Calculated properties

LiAg3Cl4 (I-42m)
functional: PBEsol
effective mass of electrons: 0.35 m_e